Calculated properties

r²SCAN run on La2BaN6 (I4/mmm) finished: average volume per atom = 16 Å³/atom
r²SCAN run on AuPdCrV (I-4m2) finished: net magnetic moment μ = 0.0 μ_B/atom